the pre-reaction complex of the gas-phase protolysis Ti(CH₃)(NH₂)Cl₂ + NH₃ → Ti(CH₃)(NH₂)₂Cl + HCl (S = 0) was studied in PBE0-D3(BJ)//ωB97X-D3(BJ) (remark: not checked against measurements), where its enthalpy change from the free reactants at 298 K equals -57.0 kJ mol⁻¹.

the RhCl₃···HN(CH₃)₂ reactant complex on the gas-phase protonolysis pathway to Rh(N(CH₃)₂)Cl₂ + HCl (S = 0) was studied in r²SCAN-D4//ωB97X-D3(BJ) (remark: not checked against measurements; a ground state's spin is unsure), where its enthalpy change from the free reactants at 298 K equals -179.6 kJ mol⁻¹.

Within r²SCAN-D4//ωB97X-D3(BJ), an intermediate of the gas-phase protolysis Ti(CH3)2Cp2 + HI → Ti(CH3)2CpI + CpH (spin multiplicity 1, reacting bonds limited to the existing Ti-C and the new H-C) (remark: not checked against measurements) is found to have an enthalpy change from the free reactants at 298 K of 84.1 kJ mol⁻¹.

Within PBE0-D3(BJ)//ωB97X-D3(BJ), the entrance-channel complex of the gas-phase Ti(CH₃)Cl₃ + NH₂ → Ti(CH₂)Cl₃ + NH₃ abstraction (in the doublet electronic state) (remark: not checked against measurements) is found to have an enthalpy change from the free reactants at 298 K of -66.8 kJ mol⁻¹.